Simulation summary

At the RPBE level, a single W adatom on the Ru(0001) surface whose outermost layer is one-quarter Sn (remark: not checked against measurements; the added element's arrangement is assumed) shows a hopping diffusion barrier E_hop along the lowest-barrier direction of 1.810 eV and an energy barrier for the exchange mechanism with a surface atom of 1.823 eV.

At the r²SCAN level, interstitial O in amorphous In-Ga-Zn oxide (In:Ga:Zn = 3:1:1) (at a site where it rests at charge 0 as a peroxide ion, with O bonded to Zn at 1.97 Å, Ga at 2.04 Å, and O bonded to In at 2.09 Å, In at 2.19 Å, Fermi level at the conduction band minimum, against ½O2) (remark: a learned potential made the glass; not checked against measurements, and a related check on crystals missed; a single hole may be bound too weakly; one site in one model) shows a ΔEf (charge -1) of 0.78 eV.

At the transition-state theory on rev-vdW-DF2//r2SCAN+rVV10 level, the etch step (*N)2(*NH)SiF + HF(g) → (*N)(*NH)SiF2 + *NH (HF breaking the Si-N back bond (to *N), with a neighbouring group of the surface as the proton's relay) on β-Si3N4(0001) with 6.0 NH2 and 6.0 NH per nm² (1.50 nm² cell) (remark: r2SCAN+rVV10 missed its lab check on barriers) shows a log10 of the rate of passing over the activation barrier in s⁻¹ per available site, gas reactant at 1 Torr, 250 °C of -11.1, a log10 of the rate of passing over the activation barrier in s⁻¹ per available site, gas reactant at 1 Torr, 600 °C of -5.7, a log10 k (k in s⁻¹) at 25 °C, starting from the adsorbed state of -23.3, a log10 k (k in s⁻¹) at 250 °C, starting from the adsorbed state of -7.9 and a log10 k (k in s⁻¹) at 600 °C, starting from the adsorbed state of 0.3.

According to r2SCAN on HSE06 geometries, substitutional iron in Si (silicon) (charge 0, spin 2, about Cs symmetry, nucleus: Si with 3 Si at 2.34 to 2.35 Å and 1 Fe at 2.39 Å, 2.39 Å from the atom with the most spin) (remark: the isotropic part lacks core polarization) has a ²⁹Si Fermi contact term of -9.01 MHz and an anisotropic part b of the silicon-29 hyperfine interaction (where A∥ = a + 2b) of -4.19 MHz.

At the HSE06 on r2SCAN geometries level, an O atom (bonded to 2 In, 1 Ga and 1 Zn; 3.47 Å from the defect) at an O vacancy (charge 0; the missing O was bonded to 2 In and 1 Zn; nearest metals Zn at 1.7 Å, In at 1.8 Å, In at 2.2 Å, Zn at 2.7 Å and Zn at 3.1 Å) in a-InGaZnO4 (remark: such values missed their lab check; a learned potential made the glass) shows a ¹⁷O quadrupole coupling C_Q (eQV_zz/h) of -3.10 MHz.

According to r2SCAN on r2SCAN+rVV10 geometries, reacted 1,3-dimethylimidazol-2-ylidene (turned into C5H9N2 (with H from the slab, with no bond to the surface)) on Si0.5Ge0.5(100)-(2×1), with one H on each dimer atom (coverage 0.82 per nm²) (remark: one random arrangement of the alloy; other products may be lower) has a ΔE_vac (adsorbate-covered minus adsorbate-free surface) of -1.06 eV.

At the CCSD(T)//ωB97X-D3(BJ) level, the reaction HCOF(g) → HCO(g) + F(g) (remark: not checked against measurements) shows a 0 K bond dissociation energy of 5.11 eV.

At the r2SCAN with spin–orbit coupling level, BaCd2 in Imma (r2SCAN structure, axes a < b < c) shows a mean Fermi velocity vF of 4.98 ×10⁵ m/s.